Simulation summary

Crystal & Case & Method & Remark & Standard deviation of the whole ESR pattern from In, Ga and H hyperfine splittings [mT] & Standard deviation of the whole ESR pattern from In, Ga and H hyperfine splittings (without the nucleus that adds most) [mT] & Participation ratio of the spin (as a share of a cell of about 170 atoms) \\
\hline
InGaZnO$_{4}$ (amorphous) & O vacancy (charge +1; the missing O was bonded to 1 In and 3 Ga; nearest metals Ga at 2.0 Å, Ga at 2.3 Å, Ga at 2.4 Å, In at 2.5 Å and Ga at 3.7 Å) & DFT (r2SCAN) & not checked against measurements; a learned potential made the glass; it may ionize in a larger cell; this form is never the stable one in HSE06 & 101.3 & 39.2 & 0.035 \\